tetragonal (P42/nmc) Hf0.5Zr0.5O2 with Ge on 6.25% of the cation sites, clamped to the polar phase's (111) plane at -3% biaxial strain, in its own lowest orientation, one quasi-random Hf15Zr15Ge2O64 cell; r2SCAN+rVV10 (remark: the tetragonal cell is distorted, and is tetragonal only on average); effective coordination number (ECN) of Ge: 4.0; average bond length lav of Ge: 1.784 Å; effective coordination number (ECN) of Hf: 6.2; average bond length lav of Hf: 2.112 Å; effective coordination number (ECN) of Zr: 6.6; average bond length lav of Zr: 2.136 Å
tetragonal (P42/nmc) ZrO2 with Ge on 6.25% of the cation sites, clamped to the polar phase's (111) plane at 0% biaxial strain, in its own lowest orientation, one quasi-random Zr30Ge2O64 cell; r2SCAN+rVV10; effective coordination number (ECN) of Ge: 4.0; average bond length lav of Ge: 1.800 Å; effective coordination number (ECN) of Zr: 6.5; average bond length lav of Zr: 2.143 Å; effective coordination number (ECN) of O: 3.0; average bond length lav of O: 2.102 Å